Calculations on one Ar atom in HfAl2O5 (amorphous) (at one cell's bottleneck, in a ring of 4 Al, 1 Hf and 5 O atoms, centred 1.84 Å from the nearest atom of the undisturbed glass, closest contact Ar to O 2.38 Å, at the transition state) with r²SCAN+rVV10 (remark: a learned potential made the glass) yield an atoms-in-molecules (AIM) charge on argon of -0.06 e, a displacement of the most displaced atom of the amorphous host of 0.62 angstrom and a distortion energy of the glass matrix of 1.70 eV. Calculations on one Ar atom in SnO2 (amorphous) (at one cell's bottleneck, in a ring of 5 Sn and 5 O atoms, centred 1.59 Å from the nearest atom of the undisturbed glass, closest contact Ar to O 2.43 Å, at the transition state) with r²SCAN+rVV10 (remark: a learned potential made the glass; bonds of the glass change; a lower path may be missing) yield an atoms-in-molecules (AIM) charge on argon of -0.02 e, a displacement of the most displaced atom of the amorphous host of 1.22 angstrom, a distortion energy of the glass matrix of 3.17 eV and a residual strain energy after gas removal of 0.70 eV. With r²SCAN+rVV10, we obtain for one Ar atom in As2Se3 (amorphous) (saddle-point configuration at one amorphous cell's bottleneck, nearest atom 1.73 Å from the bottleneck center in the gas-free matrix, minimum penetrant–matrix distance Ar–As 3.21 Å) (remark: a learned potential made the glass; the top is approximate, as no saddle converged) an atoms-in-molecules (AIM) charge on argon of -0.05 e, a displacement of the most displaced atom of the amorphous host of 1.54 angstrom and a distortion energy of the glass matrix of 0.73 eV.